First-principles data

DFT (PBEsol) run on CoNiCu [P4/nmm], (100) surface, 6.2 Å film finished: DOS near E_F (about ±0.2 eV) = 0.871 states/eV per atom, spin polarization near the Fermi level = -59.52 %, largest atomic spin magnetic moment = 1.898 μB
DFT (PBEsol) run on YScAg4 [P4/mmm] finished: ΔH_f = -0.3 eV/atom
TM run on LiCaMgSiN3 [C2/m, No. 12], point defect C_N (4-fold site), 1 in 12 finished: cell spin magnetic moment = 1 μB, largest atomic spin magnetic moment = 0.281 μB
DFT (PBEsol) run on Zr2In [P6_3/mmc, No. 194], (10-10) surface, 8.7 Å film finished: work function = 3.9 eV
r2SCAN-L run on BaAu2SiSe4 [I222, No. 23] finished: average electron effective mass = 0.29 mₑ
HSE06 hybrid DFT run on silica (SiO2) [I-42d, No. 122], point defect Fe_Si, 12.5% Fe (remark: doubtful) finished: computed widest DOS gap near the Fermi level E_F = 2.251 eV; vs experiment: undoped SiO2 (phase not stated): band gap 9.0 eV (300 K)
PBEsol0 run on Cd2Hg2ZnS5 [I-4m2, No. 119], point defect As_S (next to 2 Hg and 2 Zn), 20% As (remark: doubtful) finished: cell spin magnetic moment = 0.333 μB, largest atomic spin magnetic moment = 0.182 μB
r2SCAN meta-GGA run on Sc2MnS4 [C2/m], Cu substituting for Mn, 1 in 4 finished: substitution energy = 2.4 eV
MACE-MPA-0 (machine-learned potential) run on TiNi2Cu [P4/mmm, No. 123] finished: mean atomic volume = 12 Å³/atom
r2SCAN+rVV10 run on tin monosulfide (SnS) [Amm2, No. 38], point defect Al_Sn (4-fold site), 4.17% Al finished: unit-cell parameter a = 3.928 Å, lattice parameter b = 9.362 Å, lattice constant c = 8.320 Å, average bond length at the dopant site (4 nearest neighbors) = 2.281 Å, relative change in volume per atom = -0.534 %
HSE06 hybrid DFT run on Ti3Co2Ni2Zn [Cm, No. 8] finished: computed bandgap energy = 0.0 eV
HSE06 hybrid DFT run on V6IrNi [Pm-3], Au substituting for Ir, 1 in 4 finished: substitution energy = 2.5 eV
r2SCAN meta-GGA run on Co4CuSe8 [F-43m, No. 216] finished: unit-cell parameter a = 9.879 Å, ρ_calc = 6.414 g/cm³, average nearest-neighbor distance = 2.342 Å, min. internuclear distance = 2.335 Å
r2SCAN meta-GGA run on MgYZn4 [P6/mmm, No. 191], point defect Sn_Mg, 1 in 6 finished: unit-cell parameter a = 4.308 Å, lattice constant c = 6.832 Å, average bond length at the dopant site (14 nearest neighbors) = 3.012 Å, relative change in volume per atom = 0.523 %
DFT-LDA run on Y2Ru3Cu [R-3m, No. 166] finished: DOS near E_F (about ±0.4 eV) = 0.988 states/eV per atom
AM05+U run on Ba3SrCu2Si4O14 [Cm, No. 8] (remark: doubtful: it includes the strain energy of another functional's geometry) finished: Ba2CuSi2O7–Sr2CuSi2O7 mixing energy (P-421m endmembers as reference) = 0.020 meV/atom
PBEsol+SOC run on Mg3ZnO4 [P-43m, No. 215], point defect v_Zn^0, 32-atom cell finished: cell spin magnetic moment = 1.999 μB, largest atomic spin magnetic moment = 0.302 μB, maximum magnitude of the site-projected orbital moment = 0.002 μB
DFT (PBEsol) run on NaYCo4O8 [F-43m, No. 216] finished: computed widest DOS gap near the Fermi level E_F = 0.858 eV, computed HOMO-LUMO energy gap ΔE_HL = 0.858 eV
r2SCAN+rVV10 run on Ga6AsSb5 [R3, No. 146], point defect Al_Ga (site 4 of 4), 1 in 12 finished: substitution energy = 0.0 eV
optPBE-vdW run on Ca3Sc2HfAs6 [C2/m] finished: computed bandgap energy = 0.0 eV
PET-OMat-S (machine-learned potential) run on HfZrPd12In2 [I4/mmm] finished: ΔH_f = -0.7 eV/atom
r2SCAN meta-GGA run on copper(II) tantalate (CuTa2O6) [P-1, No. 2] (remark: doubtful) finished: average electron effective mass = 2.26 mₑ
HSE06 hybrid DFT run on FrLuSe2, (11-20) film, about 8 Å thick (on the ordered crystal's own axes) finished: electron affinity = 1.9 eV
DFT (PBEsol) run on Pb3S2I2 [C2/m, No. 12] finished: lowest optical-branch frequency at the BZ center (negative for an imaginary mode) = 35.52 cm^-1